substitutional F at the O site in low-density amorphous InGaZnO4 (ρ = 5.53 g/cm³), charge: +1, species: fluoride, F neighbors: Zn 2.07 Å, In 2.16 Å, In 2.55 Å by r2SCAN meta-GGA (remark: a learned potential made the glass) → highest harmonic wavenumber of the defect's atoms, with the host held 391 cm-1, Bader charge of that F -0.80 e
bare Ru(0001), (2,4-dimethylpentadienyl)(ethylcyclopentadienyl)ruthenium adsorbed on a full inhibitor layer of aniline (bound by aniline → C6H6N* + ½ H2; 1.9 per nm²), less one molecule per cell,, 1.57 nm² cell, gas at 10 Pa by transition-state theory on rev-vdW-DF2//r2SCAN+rVV10 (remark: not checked against measurements; with estimated vibrations) → log10 of the equilibrium fractional coverage by the intact molecule, ignoring reactions (250 °C) -2.4
gas-phase dissociation GaH2(OMe) → GaH(OMe) + H by PBE0-D3(BJ)//ωB97X-D3(BJ) (remark: not checked against measurements) → bond dissociation energy at 0 K 3.22 eV
amorphous Ga2O3, O atom (bonded to 3 Ga at 1.84 to 2.15 Å), defect-free, quenched sample 4 by r2SCAN meta-GGA (remark: such values missed their lab check; a learned potential made the glass) → quadrupole coupling C_Q of ¹⁷O 4.22 MHz, field-gradient asymmetry η 0.73
molybdenum (No. 229), freestanding (111) thin film (t = 0.18 nm), number of atomic layers: 2, T: 300 K, transport axis: [10-1] by r2SCAN meta-GGA (remark: not checked against measurements; magnetic here, unlike the bulk, perhaps spuriously; gapped, so only thermal carriers conduct and the value is very unsure) → ballistic conductance per width 0.000 G₀/nm, ballistic conductance per cross-sectional area 0.000 ×10¹⁵ S/m², ratio to the bulk's ballistic conductance per area 0.000, ratio to the bulk's conductivity (at the same constant relaxation time) 0.000
amorphous phase of In-Ga-Zn-O with 3:1:2 cation stoichiometry, Zn atom (bonded to 4 O; 3.20 Å from the defect) at an O vacancy holding two H (charge 0; as two H on metals; the missing O was bonded to 2 In and 1 Ga; nearest metals Ga at 1.8 Å, In at 2.1 Å, In at 2.4 Å, Ga at 3.4 Å and Zn at 3.5 Å) by r2SCAN meta-GGA (remark: such values missed their lab check; a learned potential made the glass) → quadrupole coupling C_Q of ⁶⁷Zn 19.8 MHz, field-gradient asymmetry η 0.62
Si-doped polar orthorhombic (Pca2_1) Hf0.5Zr0.5O2 with Si on 6.25% of the cation sites and uncompensated vacancies on 3.12% of the O sites, fully relaxed Hf15Zr15Si2O62 supercell, one special quasi-random structure by HSE06 hybrid DFT (remark: not checked against measurements; the polar phase is strongly distorted) → mean static permittivity (at fixed strain) 26.5, mean optical permittivity 4.71, static permittivity along the long axis a (at fixed strain) 19.1, static permittivity along b (at fixed strain) 27.8, static permittivity along the polar axis c (at fixed strain) 32.6
otherwise H-terminated Si(001)-2×1, band of the Si-H stretch of SiH bonded to Ge and two Si (one mode per cell) at the reacting site after the step Cl* + H* → HCl(g) (with one atom from each of two neighbouring top atoms that aren't dimerised (SiH-Cl and GeH-H); each site atom also has an outer H), 2.4 nm² supercell by DFT (PBEsol) (remark: not checked against measurements; the product may have lower forms; rough, from few k-points) → infrared intensity (per cell, summed over both in-plane directions) 18 km/mol
the aqueous reaction HCl + SiF2(OSiH3)2 → SiF2Cl(OSiH3) + SiH3(OH), undissociated molecules at 1 mol/L in pure water, no explicit solvent by r2SCAN-D4/SMD//B3LYP-D4 (remark: checked against only a few measurements) → Gibbs energy of reaction at 25 °C 28.9 kJ/mol
amorphous TiO2 with 4.1 OH/nm², MoO2Cl2 adsorbed on a full inhibitor layer of 3-hexyne (bound by hexyne + H* → C6H11*; 2.7 per nm²), 1.46 nm² slab cell, gas phase at 10 Pa by transition-state theory on r2SCAN+rVV10 (remark: not checked against measurements; one patch of a glass that a learned potential made; with estimated vibrations) → log10 of the equilibrium fractional coverage by the intact molecule, ignoring reactions (400 °C) -7.7
Si-doped polar orthorhombic (Pca2_1) ZrO2 with Si on 3.12% of the cation sites and uncompensated vacancies on 1.56% of the O sites, zero stress, single Zr31SiO63 SQS, homogeneous polarization switching via Pbcm, O ions crossing the cation planes by r2SCAN+rVV10 (remark: this method missed its lab check; real films switch at far lower fields) → intrinsic coercive field from the path's steepest slope (forward) 14.5 MV/cm, intrinsic coercive field from the path's steepest slope (backward) 15.5 MV/cm
w-GaN, (0001) thin film under 0% biaxial strain by r2SCAN meta-GGA (remark: the same calculation in r2SCAN+rVV10 missed its lab check) → optical permittivity perpendicular to c 5.37, optical permittivity along c 5.53
carbon (No. 227), substitutional F atom, μ_tot(q = +1) = 0 μB, μ_tot(q = 0) = 1 μB by HISS (remark: such values missed their lab check) → relaxation energy (charge +1, from the geometry of charge 0) 0.30 eV, Huang Rhys factor (charge +1, from the geometry of charge 0) 8.4, effective phonon energy (charge +1, along the +1/0 configuration coordinate) 35 meV, relaxation energy (charge 0, from the geometry of charge +1) 0.94 eV, Huang Rhys factor (charge 0, from the geometry of charge +1) 15, effective phonon energy (charge 0, along the +1/0 configuration coordinate) 64 meV
bare tungsten(110), methoxo(methyl)bis(methylcyclopentadienyl)hafnium adsorbed on a full inhibitor layer of bis(dimethylamino)dimethylsilane (bound by SiMe2(NMe2)2 → SiC4H12N* + C2H6N*; 1.3 per nm²), less one molecule per cell,, 1.48 nm² slab cell, gas phase at 10 Pa by transition-state theory on rev-vdW-DF2//r2SCAN+rVV10 (remark: not checked against measurements; with estimated vibrations) → log10 of the equilibrium fractional coverage by the intact molecule, ignoring reactions (250 °C) -2.2
gaseous MoO2EtCl⁻, doublet, anion of: chloro(ethyl)dioxomolybdenum by ωB97X-D3(BJ) → Mo-O distance (center to ligand) 1.713 Å, Mo-C distance (center to ligand) 2.138 Å, Mo-Cl distance 2.382 Å, C-Mo-Cl angle 92 degrees, C-Mo-O angle 105 degrees, Cl-Mo-O angle 115 degrees
pentamolybdenum trisilicide (No. 140), substitutional Si on the Mo sublattice paired with a single Mo vacancy by r2SCAN meta-GGA (remark: not checked against measurements) → binding energy (positive if they attract) (Mo vacancy and Si on Mo's site) -0.22 eV
the reaction Al(Me-amd)Cl2* → Al(Me-amd)Cl* + Cl* on Al/Ir-terminated IrAl(110), Me-amd: N,N'-dimethylacetamidinate by rev-vdW-DF2 (remark: this method puts whole depositions too far uphill) → reaction energy (each species adsorbed separately) 0.09 eV
the gas-phase reaction TeMeCl → TeMe + Cl by a collision-limit estimate on r2SCAN-D4//PBE0-D3(BJ) (remark: not checked against measurements; spin-orbit coupling is treated only roughly) → log10 of an upper bound on the high-pressure rate constant in s⁻¹ (200 °C) -12.7, log10 of an upper bound on the high-pressure rate constant in s⁻¹ (300 °C) -7.8, log10 of an upper bound on the high-pressure rate constant in s⁻¹ (400 °C) -4.3
trisilylamine adsorbed on hydroxylated wurtzite ZnO(10-10), with 3.0 terminal OH, 3.0 bridging OH and 3.0 H2O per nm², coverage 0.75 per nm², reacted: split into Si3NOH9 (with OH from the surface, unbound) and H (on Zn), 1 Si-H bond opened by RPBE-D3//r2SCAN+rVV10 (remark: not checked against measurements; other products may be lower) → reactive adsorption energy from the gas (negative if exothermic) -0.85 eV
am-In2O3, O atom (neighbours In at 2.11 Å (which has 5 O), In at 2.12 Å (6 O), In at 2.13 Å (6 O), In at 2.34 Å (6 O)), pristine structure from quench run 3 by HSE06 ΔSCF on r2SCAN geometries (remark: not checked against measurements; a learned potential made the glass) → core-level O 1s binding-energy shift (relative to its element's mean in the defect-free film) 0.44 eV
bare α-Al2O3(0001) slab, ordered monolayer of the sulfonic acid C10H5F17O3S (R-SO3H → RSO3* + H*, R = 1H,1H,2H,2H-perfluorodecyl, H* on a surface anion), 2.56 molecules/nm², 1 per cell by BEEF-vdW on rev-vdW-DF2 geometries (remark: this kind of calculation missed its lab check; such changes were mostly too negative) → change in work function on coating (the step in the vacuum level, with no band bending) 0.28 eV
a-GaZnO (Ga:Zn = 2:1), Zn atom (neighbours O at 1.93, 1.99 and 2.09 Å; H at 1.72 Å; nearest metal Zn at 2.71 Å; 1.72 Å from the defect) at interstitial H (charge -1; as H on metal; nearest metals Zn at 1.7 Å, Zn at 1.8 Å, Zn at 1.9 Å, Ga at 3.1 Å and Ga at 3.5 Å) by r2SCAN meta-GGA (remark: not checked against measurements; a learned potential made the glass; usually not the lowest form at this charge; includes a lasting rearrangement of the glass; without the cell's charged background, about 0.2 eV higher per unit of positive charge; with the core hole its sign may differ) → initial-state Zn 1s binding-energy shift (relative to its element's mean in the defect-free film) 0.34 eV, initial-state Zn 1s binding-energy shift (relative to the same atom without the defect) 0.77 eV
Ag in place of one Rh atom 4.3 Å below the Al/Rh-terminated RhAl(110) surface by rev-vdW-DF2 (remark: this method missed its lab check on pure metals) → substitution energy (Ag taken from solid Ag, Rh returned to solid Rh) 2.46 eV
Si3Ge:As (P-4m2, 4.17% of Si sites, [As] = 1.5×10²¹ cm⁻³), ordered alloy, periodic array of neutral dopants, site beside 2 Si and 2 Ge, at the undoped r2SCAN lattice, site symmetry mm2, no spin-orbit coupling by LAK on r2SCAN geometries (remark: not checked against measurements; another form is close in energy, and other methods may prefer it) → band velocity relative to the undoped band's (corrected for the array's band folding, at the Fermi surface) 0.96, spectral weight kept by the unfolded band (at the Fermi surface) 89 %, share of the band on As (at the Fermi surface) 7.8 %, share of the band on the replaced atom before doping (at the Fermi surface) 3.0 %